First-principles data

Within PBE+D3(BJ), ordered InSb0.5As0.5 in P-4m2 is found to have an energy of mixing from InAs and InSb in the F-43m structure of 20.66 meV/atom.